Simulation summary

triclinic Al4Ga3InN8 (space group P1, No. 1), neutral indium interstitial, 32-atom cell, from the pure elements / DFT-PBEsol (remark: doubtful) / E_form 9.36 eV